Calculated properties

Y3Cu2 (P4/mbm)
functional: r2SCAN+rVV10
shear modulus of elasticity: 26 GPa
elastic modulus: 70 GPa

Na5Co3F12 (sodium cobalt fluoride) (P-62m, hexagonal)
functional: r2SCAN+U
shear modulus of elasticity: 31 GPa
elastic modulus: 79 GPa

intermetallic TiCo7 (Fm-3m, cubic)
functional: DFT (r2SCAN)
shear modulus of elasticity: 101 GPa
elastic modulus: 257 GPa

MnPd3O6 (manganese palladium oxide) (Cmmm, orthorhombic)
functional: r2SCAN+U
shear modulus of elasticity: 68 GPa
elastic modulus: 184 GPa

Sr3RhN3 (P63/m)
functional: DFT (r2SCAN)
shear modulus of elasticity: 38 GPa
elastic modulus: 97 GPa

intermetallic Ti2Pd3Pt3 (P63/mmc, hexagonal)
functional: DFT (r2SCAN)
shear modulus of elasticity: 103 GPa
elastic modulus: 270 GPa

InZr3N2 (indium zirconium nitride) (P63/mmc, hexagonal)
functional: DFT (PBEsol)
shear modulus of elasticity: 98 GPa
elastic modulus: 246 GPa

CoGe2 (cobalt digermanide) (Cmce, orthorhombic)
functional: DFT (PBEsol)
shear modulus of elasticity: 76 GPa
elastic modulus: 194 GPa

AcSb (actinium antimonide) (Fm-3m, cubic)
functional: r2SCAN+rVV10
shear modulus of elasticity: 33 GPa
elastic modulus: 82 GPa

wurtzite-derived Zn3MoN4
functional: r2SCAN+rVV10
shear modulus of elasticity: 63 GPa
elastic modulus: 168 GPa

CuAl2S4 (copper aluminum sulfide) (Fd-3m, cubic)
functional: DFT (r2SCAN)
shear modulus of elasticity: 35 GPa
elastic modulus: 94 GPa

InGeS3 (R-3, rhombohedral)
functional: r2SCAN+rVV10
shear modulus of elasticity: 21 GPa
elastic modulus: 53 GPa